Calculations on substitutional zinc (Zn_Hf) near the interface in an amorphous HfO2-on-InGaZn4O7 stack, both layers amorphous (z = 1.9 Å into a-HfO2 (z = 0 at interface 2), bonding neighbors: 8 O) with hybrid DFT (HSE06) (remark: one site in one model; one charge is only metastable; involves a charge at which the stack's own anions bond to each other; not converged with the cell's size; a charge may be bound only by the small cell; this method missed its lab check; includes rebonding) yield a mass-weighted displacement ΔQ between charge states 0 and -1 of 6.5 amu^½ Å. With RPBE//rev-vdW-DF2, we obtain for the reaction Ru(dmbd)(CO)3(g) + 5 O3(g) → Ru(s) + 9 CO2(g) + 5 H2(g) (dmbd: 2,3-dimethylbutadiene) (remark: this method missed its lab check, putting depositions too far uphill) a reaction energy without zero-point or thermal corrections of -36.84 eV, a ΔG at 200 °C with each gas at 1 bar of -42.08 eV, a ΔG at 300 °C with each gas at 1 bar of -43.03 eV and a ΔG at 400 °C with each gas at 1 bar of -43.99 eV. Calculations on vacancy-mediated migration of beryllium in TaB2 [P6/mmm] (substitutional on the Ta site, paired with V_Ta) with DFT (r2SCAN) yield a net atomic charge of Be from Bader analysis, lowest-energy state of 1.65 e, a local magnetic moment on Be in the most stable configuration of 0 Bohr magnetons, a ground-state relaxation volume of -5.5 Å3 and a shortest Be-B distance in the lowest-energy state of 1.87 Å. Calculations on an O atom (bonded to 3 Ga; 3.81 Å from the defect) at interstitial H (charge +1; as a hydroxyl; nearest metals Ga at 2.5 Å, Ga at 2.6 Å, In at 2.8 Å, Ga at 2.8 Å and Ga at 2.8 Å) in In-Ga-O in the amorphous phase (In:Ga at. ratio 1:5) with DFT (r2SCAN) (remark: not checked against measurements; a learned potential made the glass; includes a lasting rearrangement of the glass; without the cell's charged background, about 0.2 eV higher per unit of positive charge; with the core hole its sign may differ) yield an initial-state contribution to the O 1s binding energy shift from the average over O atoms in the defect-free film of 0.50 eV and an initial-state O 1s core-level shift (CLS) from the same atom's binding energy in the pristine structure of -0.01 eV. Calculations on the gallium–chlorine complex (GaSi–ClC) in 4H-SiC (4H polytype, charge 0, on the Si site with 4 C at 1.89 to 1.90 Å and the C site with 4 Si at 1.88 to 1.90 Å, atom: Cl with 3 Si at 2.21 to 2.58 Å and 1 Ga at 2.35 Å, part of the defect) with HSE06 ΔSCF on r²SCAN geometries (remark: such values missed their lab check, which had only other elements) yield a Cl 2p core-level shift with respect to Cl_C in the +3 charge state of -1.79 eV. With HSE06 on r²SCAN geometries, we obtain for a Zn atom (bonded to 4 O; 3.00 Å from the defect) at an O vacancy (charge +2; the missing O was bonded to 2 In and 2 Zn; nearest metals In at 2.1 Å, Zn at 2.4 Å, In at 2.6 Å, Zn at 2.8 Å and Zn at 2.8 Å) in a-InGaZnO (In:Ga:Zn = 5:1:3) (remark: such values missed their lab check; a learned potential made the glass; includes a lasting rearrangement of the glass) a ⁶⁷Zn quadrupolar coupling constant C_Q of -21.7 MHz. With hybrid DFT (HSE06), we obtain for interstitial oxygen near the 4H-SiC(1-100)/SiO2 interface (4.7 Å into amorphous SiO2 from interface 2, bonded to 1 O + 1 Si at charge 0 and to 2 Si at charge -2) (remark: one site in one model; shallow levels aren't counted) an equilibrium charge state for EF = E_VBM of 4H-SiC of 0.00 e and a stable charge q for a Fermi energy at the 4H-SiC conduction-band edge of -2 e. With r²SCAN ΔSCF on r²SCAN+rVV10 geometries, we obtain for a surface Ga atom (bonded to 5 O, and to F of the adsorbate; 1.9 Å below the adsorbate-free surface's top heavy atom; Ga-O 1.88 to 2.12 Å, Ga-adsorbate F 2.06 Å) beside intact adsorbed MoF6 on hydroxylated β-Ga2O3(010) surface with 5.8 terminal and 5.8 bridging OH groups per nm² (0.73 nm⁻² coverage) (remark: its lab check passed, but had no case like this; its calibration, in a metal, may not carry over; at best metastable, as a reacted form is lower; a bond of the surface opens) a binding energy Eb of the gallium 2p3/2 level with respect to the vacuum level of the surface without adsorbates (calibrated to one measured line) of 1123.07 eV. Calculations on the reaction BCl* → B* + Cl* (decomposition of an adsorbed fragment; the group's Cl moves to a surface Ge atom that is two bonds from its site) bridging the two atoms of one dimer (Ge and Ge) on Ge-capped Si(001)-(2×1) surface, otherwise clean (cell area 2.36 nm²) with r²SCAN+rVV10 (remark: the reference surface isn't in its lowest form) yield a ZPVE correction to the barrier of -0.02 eV. With optB88-vdW on rev-vdW-DF2 geometries, we obtain for an ordered monolayer of the carboxylic acid C13H23F3O2 (R-COOH → RCOO* + ½ H2, R = 12,12,12-trifluorododecyl) on adsorbate-free W(110) surface (areal density 4.04 nm⁻², 2-molecule supercell) (remark: this kind of calculation missed its lab check; such changes were mostly too negative; noisy by about 0.05 eV; a carboxylate has bent over, and binds through its carbon too) a ΔΦ of -0.44 eV. Calculations on a freestanding (100)-oriented HfO2 thin film 6 cation layers thick, cut from the ferroelectric orthorhombic Pca2_1 phase (polar axis: c, supercell: 1×2 (51 Å²), surfaces: bare, defects per supercell: 2 Lu_Hf + 1 V_O, dopant position: outermost cation layer) with r²SCAN on r²SCAN+rVV10 geometries (remark: the same calculation in r2SCAN+rVV10 missed its lab check; the doped film is only metastable; the doped film is only metastable with the dopants in the middle; includes a rearrangement of a face with the dopants in the middle) yield an E_seg(Lu) vs. slab center, negative means segregation is favored of -0.405 eV per Lu. With HISS, we obtain for an O vacancy with 2 Al in place of 2 Hf beside it near the interface of monoclinic HfO2(001) on amorphous SiO2 (0.2 Å into the monoclinic HfO2 from interface 1) (remark: one site in one model; shallow levels aren't counted; a nearby site is lower; a lower state of another sort isn't counted; includes a wider rearrangement of the stack; its depth differs with its charge) a stable charge state (EF at VBM of monoclinic HfO2) of 2 e and a stable charge with the Fermi level at the CBM of monoclinic HfO2 of -2 e. With DFT-PBEsol, we obtain for a random distribution of Br on the Cu sublattice of Cu [Fm-3m] (c = 5.8/100 per lattice site) a density ρ of 8.94 g/cm3 and a ΔV/V0 vs. the defect-free crystal with equal site count (uncertainty ≥ 0.5 percentage points) of 6.3 %. With r²SCAN+rVV10, we obtain for the band of the C-C stretch of CH3 bonded to C (mixed with the rock of CH3 bonded to C; the lower in wavenumber of 2 such; 3 modes per cell) at the reacting site after the step O-H* + Hf(OEt)4 → O-Hf(OEt)3* + EtOH on α-cristobalite SiO2(101) with 4.9 single silanols per nm² (1.6 nm² cell) (remark: such values missed their lab check in r2SCAN+rVV10; the product may have lower forms) a ν̃_harm of the band's lowest-wavenumber component of 915 cm⁻¹ and a maximum harmonic wavenumber among the band's modes of 934 cm⁻¹. Calculations on an O atom (bonded to 3 In and 1 Zn; 3.27 Å from the defect) at an O vacancy with one H 3.4 Å away (charge -1; as H on metal; the missing O was bonded to 1 In, 1 Ga and 2 Zn; the metals nearest to the vacant site are In at 1.4 Å, In at 2.1 Å, In at 2.1 Å, Zn at 3.0 Å and Ga at 3.4 Å) in a-InGaZnO (In:Ga:Zn = 4:2:3) with DFT (r2SCAN) (remark: not checked against measurements; a learned potential made the glass; metals trap two of the electrons, and in HSE06 such forms are almost never as stable as charge +1; without the cell's charged background, about 0.2 eV higher per unit of positive charge; with the core hole its sign may differ) yield an initial-state contribution to the O 1s binding energy shift from the average over O atoms in the defect-free film of 0.06 eV and an initial-state O 1s core-level shift (CLS) from the same atom's binding energy in the pristine structure of -0.26 eV. Calculations on a silicon vacancy near the interface of HfO2/SiO2 on the (110) surface of Si (4.4 Å into the Si from interface 4, the lower (110) face of Si against SiO2, at a site bonded to 4 Si, Fermi level at the VBM of Si, against Si) with hybrid DFT (HSE06) (remark: one site in one model; not checked against measurements) yield a defect formation energy in charge state +2 of 4.21 eV, a defect formation energy in charge state +1 of 3.83 eV, a defect formation energy in charge state -1 of 4.63 eV and a defect formation energy in charge state -2 of 5.69 eV. Calculations on H diffusion along the coincidence interface of Cu(111) with two sheets of graphene (matched at 12:13 surface cells, rotated by 16.1°, graphene strained by -1.5% and -1.5%) with rev-vdW-DF2 (remark: the same calculation in r2SCAN missed its lab check; an idealized interface) yield a segregation energy relative to the most stable site in bulk Cu (negative = favourable) of -0.61 eV. With r²SCAN ΔSCF on r²SCAN+rVV10 geometries, we obtain for an O atom (bonded to Mo) of intact adsorbed MoO2Cl2 on pristine wurtzite ZnO(10-10) (0.75 nm⁻² coverage) (remark: not checked against measurements; partly dissociated, with a bond stretched by over 18%; at best metastable, as a reacted form is lower; less sure, as electrons probably drifted into a level that the hole pulls down) an O 1s BE shift (reference: O attached to Mo in MoO2Cl2 vapor) of -1.90 eV and an electronic relaxation part of the oxygen 1s XPS shift, referenced to O attached to Mo in MoO2Cl2 vapour of -1.56 eV. Calculations on the lanthanum–lanthanum complex (LaHf–LaHf) in monoclinic HfO2 (charge -1, spin 1/2, about C1 symmetry, nucleus: O with 3 Hf at 2.05 to 2.17 Å, 2.8 Å from the atom with the most spin) with r²SCAN on HSE06 geometries (remark: this charge is never the stable one) yield an electric quadrupole interaction constant eQV_zz/h of O-17 of 1.22 MHz and a net unpaired spin inside the atomic Voronoi polyhedron of 0.039 electrons. With PBE0-D3(BJ)/SMD//B3LYP-D4, we obtain for In(OH)2(H2O)–AsH2 + H3O⁺(aq) (In–As acid hydrolysis, InAs cluster model) (1 extra explicit H2O, 1 M etchant, hydrolysis) (remark: this method missed its lab check; the change with temperature is unreliable; the metal has fewer neighbors than in many solids, so may react far more easily than its film; the metal may hold too few waters; with so few waters the barrier may be far off; ωB97M-V's barriers on metals are below measured ones) a log10 k (Eyring, per bond, k in s⁻¹, 80 °C, 1 M etchant) of -1.3 and a log10 k (Eyring, per bond, k in s⁻¹, 160 °C, 1 M etchant) of 0.7. With rev-vdW-DF2, we obtain for the reaction Pt(CH3)2(CO)2* → Pt(CH3)(CO)2* + CH3* on Si-terminated PtSi(011) (axes b < a < c) precovered with 2.5 H per nm² (1.58 nm² cell) (remark: this method missed its lab check on clean surfaces' barriers) a transition-state level on the energy profile, with the gas-phase reactant as zero of -1.16 eV and a TS energy shift, covered minus clean surface, gas-referenced of -0.11 eV. Calculations on the reaction Sc* + 3 F* + 3 Htfac(g) → Sc vacancy + Sc(tfac)3(g) + 3 HF(g) (tfac = trifluoroacetylacetonate) at a top Sc atom (originally bonded to 5 F) on ScF3(100) at its fivefold site (1.62 nm² cell) with RPBE//r²SCAN+rVV10 (remark: r2SCAN+rVV10 missed its lab check on which materials etch; includes a rearrangement of the surface; the vacancy's form may be peculiar to r2SCAN+rVV10) yield a ΔE_rxn per atom removed (overall reaction) of 4.15 eV. With RPBE on rescaled r²SCAN geometries, we obtain for a suspended 1.33 nm diameter [110]-oriented nanowire of TiAl3 [I4/mmm] (D0₂₂ structure, 48 atoms per repeat, Al36Ti12) a largest local magnetic moment on any atom of 1.04 Bohr magnetons, an algebraically smallest magnetic moment on any atom (largest moment defined as positive) of -0.03 Bohr magnetons and a summed site magnetic moments Σm_i per 48-atom cell of 2.88 Bohr magnetons. With r²SCAN+rVV10, we obtain for Ba-Ta co-doped Pbcn Hf0.5Zr0.5O2 (6.25 cat.% Ba, 12.5 cat.% Ta) (unstressed, disorder represented by a single Hf13Zr13Ta4Ba2O64 quasirandom cell) an effective coordination number of tantalum of 5.7, a d_mean(Ta), bond length of 1.991 Å, an effective coordination number of hafnium of 5.9, a d_mean(Hf), bond length of 2.097 Å, an effective coordination number of zirconium of 5.7 and a d_mean(Zr), bond length of 2.092 Å. With ωB97M-V/C-PCM//B3LYP-D4, we obtain for the aqueous-phase hydrolysis of the Sn-O linkage by water in the Sn(OH)3-OSn(OH)3 cluster representing SnO2 (hydrolysis in pure water, 6 additional explicit water molecules) (remark: this method missed its lab check; a structure keeps a stray imaginary mode; the metal has fewer neighbors than in many solids, so may react far more easily than its film; the metal may hold too few waters; ωB97M-V's barriers on metals are below measured ones; forms with a further bridge, which can be much lower, were left out) an overall free-energy barrier ΔG‡ (25 °C, largest climb from the reactants or any earlier minimum) of 55.5 kJ mol⁻¹ and a log10 of the reaction rate per bond in 1/s from the Eyring equation for pure water at 25 °C of 3.1. Calculations on a surface Al atom (bonded to 4 O, and to O of the adsorbate; 1.6 Å below the adsorbate-free surface's top heavy atom) beside intact adsorbed EtOH on α-Al2O3(0001) after hydroxylation, with 5.1 OH/nm² in terminal and 5.1 OH/nm² in bridging positions (0.73 nm⁻² coverage) with r²SCAN on r²SCAN+rVV10 geometries (remark: a bond of the surface opens) yield a Bader atomic charge q(Al) in the electronic ground state of 2.50 e and a Bader charge on Al in the core-hole state, including the charge of the hole of 2.97 e. With ωB97M-V/C-PCM//B3LYP-D4 with no outer waters, we obtain for the aqueous equilibrium [Pb(H2O)6]²⁺ + C10H12N2O8⁴⁻ ⇌ [Pb(C10H12N2O8)]²⁻ + 6 H2O (ligand, in any protonation state: ethylenediaminetetraacetate) (remark: the same calculation in ωB97M-V/SMD missed its lab check) a decadic logarithm of the complexation constant at 25 °C of 55.1. With HSE06+rVV10 on r²SCAN+rVV10 geometries, we obtain for single Ca atom on free-standing monolayer 1H-MoSe2 with a V_MoSe3 vacancy complex (one Mo and three neighbouring Se, cut from the upper face) (remark: the same calculation in r2SCAN+rVV10 missed its lab check; the saddle is unconfirmed) a transition-state energy relative to the isolated atom, for passage through the sheet of -3.55 eV and an ETS for penetration vs. adatom on the pristine sheet of -2.33 eV. With PBEsol ΔSCF on r²SCAN+rVV10 geometries, we obtain for an N atom (bonded to 2 C) of intact adsorbed 1,2,4-triazole on hydroxylated (-111) surface of monoclinic ZrO2 with 4.5 bridging OH groups per nm² (0.75 nm⁻² coverage) (remark: its lab check passed, but had no case like this) a binding energy Eb of the nitrogen 1s level with respect to the vacuum level of the surface without adsorbates (calibrated to one measured line) of 404.20 eV. With r²SCAN ΔSCF on r²SCAN+rVV10 geometries, we obtain for an I atom (in I3Ti; bonded to Ti, and to Co of the surface) of reacted TiI4 (split into I3Ti (on Co and Si) and I (on Co and Si)) on bare CoSi2(111), ending in a Si-Co-Si trilayer (coverage 0.91 per nm²) (remark: not checked against measurements; other products may be lower) a core-level I 3d5/2 binding-energy shift (relative to I bonded to Ti in gaseous titanium tetraiodide, after adding the adsorbate-free surface's work function) of -1.23 eV, an initial-state part of the I 3d5/2 shift (relative to I bonded to Ti in gaseous titanium tetraiodide, after adding the adsorbate-free surface's work function) of 1.16 eV and a final-state (screening) part of the I 3d5/2 shift (relative to I bonded to Ti in gaseous titanium tetraiodide, after adding the adsorbate-free surface's work function) of -2.39 eV. Calculations on an interstitial Au atom in organosilicate glass (SiCOH) with 25% CH2 bridges (in charge state -1, EF = (E_VBM + E_CBM)/2, averaged over the most favourable site per cell) with HSE06 on r²SCAN geometries (remark: not checked against measurements; the glass is a bond-switching model) yield an E_sol (ref. free Au atom) of -0.10 eV. With DFT (r2SCAN), we obtain for an H atom (neighbours In at 1.99 Å (which has 4 O), In at 2.02 Å (5 O), In at 2.17 Å (5 O); nearest O at 2.43 and 2.66 Å; H at 2.12 Å) at an O vacancy holding two H (charge 0; as two H on metals; the missing O was bonded to 4 In; nearest metals In at 2.0 Å, In at 2.2 Å, In at 2.3 Å, In at 2.4 Å and In at 3.3 Å) in amorphous In2O3 (remark: such values missed their lab check, which had only other elements; a learned potential made the glass) a ²H quadrupole coupling constant C_Q of -0.020 MHz and an electric-field-gradient (EFG) asymmetry η of 0.85.